In6AlP6As (R3m), Ga_In defect (site 1 of 6), substituted fraction x = 1/18 by HSE06 hybrid DFT => substitution energy E_sub -0.25 eV
Pt3Cu4Al (R3m), Mn_Cu defect (site 4 of 4), 25% Mn doping by r2SCAN meta-GGA => density of states within about 0.4 eV of the Fermi energy 0.520 states/eV per atom, spin polarization P close to the Fermi level -3.07 %, net spin magnetic moment per cell 4.339 μB, largest on-site spin moment 3.916 μB
ZrTi2TaN4 (P2/m), Sn substituting for Zr, 1 in 4 by GGA-PBEsol => density of states within about 0.4 eV of the Fermi energy 0.411 states/eV per atom
hexagonal niobium disilicide, (0001) face, 13.1 Å thick by GGA-PBEsol => vacuum work function 4.09 eV [lab value: NbSi2 (P6222): work function 4.34 eV]
IrRh3 (Pm-3m), (1 1 1) face, 10.9 Å thick by HSE12s (remark: doubtful: it includes the strain energy of another functional's geometry) => specific surface energy 2.38 J/m^2
Rh6CuAl5 (C2/m), neutral Rh-on-Al antisite (site 1 of 3), 36-atom cell by MS1 => density of states within about 0.4 eV of the Fermi energy 0.339 states/eV per atom
PtNi5Se8 (I-4m2), neutral V_Ni defect (4-fold site), 28-atom simulation cell by SG4 => density of states within about 0.4 eV of the Fermi energy 0.577 states/eV per atom
La3Bi7, (010) film, about 13 Å thick, with Sn for the outermost Bi by GGA-PBEsol (remark: doubtful) => density of states within about 0.2 eV of the Fermi energy 0.699 states/eV per atom
Mg2Sn5 (P4/mbm), Pb substituting for Sn (site 1 of 2), 10% Pb by r²SCAN-L (remark: doubtful) => density of states within about 0.4 eV of the Fermi energy 0.451 states/eV per atom
ZrMn6AlSn5 (P-6m2), neutral Al_Sn defect (site 3 of 4), 39-atom simulation cell by WC (remark: doubtful) => net spin magnetic moment per cell 37.01 μB
Ga3TeSeS (Cm), two-dimensional (2D) nanosheet, 2-layer slab by rVV10 => orientationally averaged effective hole mass (harmonic average) 0.232 m_e
lanthanum diselenide (Immm), (1 0 0) face, 8.6 Å thick by HSE06 hybrid DFT (remark: doubtful: it includes the strain energy of another functional's geometry) => specific surface energy 0.61 J/m^2
In2Al4As3Sb3 (P1), P substituting for As (next to 3 Al and 1 In), 1 in 6 by HISS => theoretical widest DOS gap near the Fermi level EF 1.398 eV, theoretical highest occupied to lowest unoccupied eigenvalue gap 1.398 eV
HfIn2, (010)-oriented film, ≈14 Å thick, In → Sn substitution at the outermost In sites by WC => density of states within about 0.2 eV of the Fermi energy 0.477 states/eV per atom
MgTiAu4 (P4/mmm), (1 1 0) face, 4.8 Å thick by HSE06 hybrid DFT => vacuum work function 4.52 eV
PtNiZn3 (C2/c), (1 1 0) face, 8.2 Å thick by MACE-MPA-0 (machine-learned potential) => specific surface energy 1.19 J/m^2
NbRh4Al5 (P4/mmm), (1 1 0) face, 8.3 Å thick by HISS (remark: doubtful: it includes the strain energy of another functional's geometry) => specific surface energy 2.19 J/m^2
ordered Hf0.5Zr0.5As0.5P0.5 (P-6m2), (11-20) face, 3.7 Å thick by HSE06 hybrid DFT => density of states within about 0.2 eV of the Fermi energy 0.359 states/eV per atom
La5Ga2Sn (I4/mcm), neutral Ga_La defect (6-fold site), 32-atom simulation cell by HSE06 hybrid DFT => density of states within about 0.4 eV of the Fermi energy 0.666 states/eV per atom
K3ReC4N4O2 (P-1), neutral O vacancy, 28-atom cell by HSE06 hybrid DFT (remark: doubtful: the result may have an error that comes from the set-up or the analysis) => largest on-site spin moment 0.496 μB
VCrIr6 (P-6m2) by DFT-LDA => density of states within about 0.4 eV of the Fermi energy 0.655 states/eV per atom
ordered Sn0.5Ge0.5S0.5Se1.5 (P2_1/m), two-dimensional (2D) nanosheet, thickness 1 layer by HSE12s => E_vac − E_CBM 5.41 eV
Cd4ZnS4Se (Imm2), (010) surface, 6.1 Å film by HSE06 hybrid DFT => theoretical direct gap Eg,dir 2.431 eV
Sr3Ga3Ge2TaO14 (P321), Al_Ge defect, substituted fraction x = 1/4 by r²SCAN+rVV10 => net spin magnetic moment per cell 1 μB, largest on-site spin moment 0.416 μB
Y2PtSi (P21/m), (001) surface, 14.6 Å film by r2SCAN meta-GGA => average nearest-neighbor distance 2.785 angstrom, slab thickness between the outermost nuclei 13.24 angstrom, separation of the closest pair of atoms 2.646 angstrom
ordered PbS0.2Te0.8 (C2/m) by HSE06 hybrid DFT => separation of the closest pair of atoms 3.041 angstrom
YCuS2 (P3m1) by vdW-DF-cx (remark: doubtful: it includes the strain energy of another functional's geometry) => enthalpy of formation -1.54 eV per atom
CoNi2 (C2/c) by HSE06 hybrid DFT => density of states within about 0.2 eV of the Fermi energy 0.301 states/eV per atom, spin polarization P close to the Fermi level -31.64 %, largest on-site spin moment 2.028 μB
Ag9Zn2Ga (P4/mmm), neutral Zn_Ag defect (site 4 of 4), 24-atom simulation cell by GGA-PBEsol => density of states within about 0.4 eV of the Fermi energy 0.286 states/eV per atom
SrNiSi2 (R-3m), Sb substituting for Si, 1 in 16 by vdW-DF2 => substitution energy E_sub 0.49 eV
monocalcium aluminate (P2_1/m), K_Ca defect, substituted fraction x = 1/4 by HSE06 hybrid DFT (remark: doubtful: the k-mesh, or the interpolation on it, may be too coarse) => theoretical widest DOS gap near the Fermi level EF 6.427 eV
Y5P4Sb (R-3m), (11-20) surface, 8.0 Å film by PET-OMat-S (machine-learned potential) => specific surface energy 1.28 J/m^2